## NiRhTa₆ (space group Pm3̄)
MS-B86bl results
formation energy from the elements: -0.22 eV atom⁻¹

## BiC₂Pb₃Sc₈ (space group Amm2)
PBEsol results
remark: doubtful: it relaxed to a cell whose proportions differ from the given one's by over 8%
formation energy from the elements: -0.71 eV atom⁻¹

## B₂CLu (space group Pbam)
HSE06 results
remark: doubtful: it includes the strain energy of another functional's geometry
formation energy from the elements: -0.59 eV atom⁻¹

## ordered GeMgSe₀.₅STe₀.₅ (space group Cm)
WC results
formation energy from the elements: -0.75 eV atom⁻¹

## Sc5TiAs6 (space group C2/m)
MACE-MPA-0 (machine-learned potential) results
formation energy from the elements: -1.28 eV atom⁻¹

## Ca₂NSbZn (space group P2₁/m)
MS-B86bl results
remark: doubtful: it includes the strain energy of another functional's geometry
formation energy from the elements: -0.70 eV atom⁻¹

## ordered ZrS₀.₅SeTe₀.₅ (space group Cm)
rev-vdW-DF2 results
remark: doubtful: it includes the strain energy of another functional's geometry
formation energy from the elements: -1.32 eV atom⁻¹

## ordered Sc₀.₂₅In₀.₅Al₀.₂₅N (space group Pm)
LDA results
formation energy from the elements: -1.00 eV atom⁻¹